Mg4Pd3Sn8 (P-4m2) by DFT (r2SCAN) => reflectance at 450 nm 69 %, reflectance at 550 nm 71 %, reflectance at 633 nm 70 %, reflectance at 650 nm 70 %
Ti2PtCu (I4/mmm) by DFT (r2SCAN) => bare Drude plasma energy 5.18 eV, lowest plasmon energy 13.26 eV, Q_LSP (−ε′/ε″) at 633 nm 0.40, solar absorptance αs (opaque) 37 %, luminous transmittance T_lum for a 10 nm thin film 31 %, width of the photon-energy range with hyperbolic dispersion 0.00 eV
NaRaBS3 (C2/m) by DFT (r2SCAN) => mean Bader charge on sodium atoms 0.87 e, mean Bader charge on radium atoms 1.57 e, mean Bader charge on boron atoms 1.75 e, mean Bader charge on sulfur atoms -1.39 e
FrCuH4 (C2/m) by DFT (r2SCAN) => me* 0.94 m_e
Tl2Ge3Br8 (C2/m) by r2SCAN+rVV10 => me* 0.62 m_e
Ba4OI6 (P63mc) by r2SCAN+rVV10 => G 11.5 GPa, E 30.1 GPa, Poisson ratio 0.31, theoretical density 5.10 g cm⁻³, bulk modulus −V(∂P/∂V) 25.8 GPa, universal anisotropy index (5G_V/GR + KV/KR − 6) 0.06
Mg4Pt5Cu (P4/mmm) by DFT (r2SCAN) => computed energy gap 0.00 eV
Zr3TiN4 (Pm-3m) by DFT (r2SCAN) => bare Drude plasma energy 7.10 eV, minimum principal-axis bare plasma energy ħω_p,min 6.71 eV, lowest plasmon energy 3.03 eV, width of the transparency window above the plasmon 0.00 eV, Q_LSP (−ε′/ε″) at 633 nm 6.2, solar absorptance αs (opaque) 17 %
V4AlSnC2 (P-6m2) by DFT (r2SCAN) => Sn 5p PDOS per atom integrated over occupied states 2.8, C 2p PDOS per atom integrated over occupied states 3.3, EF-referenced center of mass of the occupied C 2p partial DOS -4.61 eV
La2YIr4Ge3 (P-4m2) by DFT (r2SCAN) => principal component of the electric field gradient at the lanthanum site 7.67 ×10²¹ V/m², asymmetry parameter η of the La EFG tensor 0.69, La quadrupolar coupling constant CQ (absolute value) 38.2 MHz, highest-frequency La NQR line 7.78 MHz, principal component of the electric field gradient at the yttrium site 5.82 ×10²¹ V/m², asymmetry parameter η of the Y EFG tensor 0.00
Ba2Au6Sn3 (P-62m) by DFT (r2SCAN) => imaginary part of the interband dielectric function at 0.5 eV 53, imaginary part of the interband dielectric function at 0.75 eV 36, imaginary part of the interband dielectric function at 1 eV 28, imaginary part of the interband dielectric function at 1.25 eV 23, imaginary part of the interband dielectric function at 1.5 eV 20, imaginary part of the interband dielectric function at 2 eV 12
Rb6O (P63/m) by DFT (r2SCAN) => logarithmic volume derivative of the magnetic moment -0.18, bulk modulus −V(∂P/∂V) 3.2 GPa
Ba2CuO3 (Immm) by r2SCAN shifted to the HSE06 gap => computed absorption threshold measured from the band-gap energy 0.56 eV, direct absorption edge (α = 10 μm⁻¹) 3.08 eV, direct-transition absorption coefficient α(589 nm) 0.00 per μm, ideal solar cell efficiency for a 0.5 μm thick absorber with direct absorption only 2.9 %
YRhZn3 (P21/m) by DFT (r2SCAN) => worst-axis resistivity scaling figure of merit ρ0 × λ 22.9 ×10⁻¹⁶ Ω m²
BaRh3Zn2 (P6/mmm) by DFT (r2SCAN) => G 50.2 GPa, E 132 GPa, Poisson ratio 0.31, theoretical density 8.84 g cm⁻³, bulk modulus −V(∂P/∂V) 118 GPa, universal anisotropy index (5G_V/GR + KV/KR − 6) 0.08
Sc3VFe8 (R3m) by DFT (r2SCAN) => V atomic magnetic moment μ(V) -2.51 μ_B